Compound; Case; Theory; Remark; Result
vacant oxygen site near the boundary between the HfO₂ overlayer and indium-terminated InP(001); 2.1 Å into the amorphous HfO2 from interface 1, the upper cation-terminated (001) face of InP against HfO2, at a site bonded to 3 Hf; HISS; "one site in one model; one charge is only metastable; includes a wider rearrangement of the stack; the carrier is trapped on other atoms nearby; not converged with the cell's size; a lower structure may be missing; the same calculation in HSE06 missed its lab check"; E_t − E_v (+2/0), InP 2.72 eV
a P vacancy with added H near the interface of Al2O3 on In-terminated InP(001); 2.0 Å into the InP from interface 1, the upper cation-terminated (001) face of InP against Al2O3; DFT-r2SCAN; "one site in one model; one charge is only metastable; includes a wider rearrangement of the stack; the same calculation in HSE06 missed its lab check"; E_t − E_v (+1/0), InP -0.33 eV